| Crystal | Symmetry | Case | Theory | net spin moment [μB per atom] |
|---|---|---|---|---|
| Mn2V3AlS8 | No. 166 | constrained to the Mn2Cr3AlS8 lattice | HSE06 | 0.29 |
| Pu2O2S (plutonium(III) oxysulfide) | No. 164 | under uniaxial strain of +2.4% in the [0001] direction, other dimensions fixed | optPBE-vdW | 2.00 |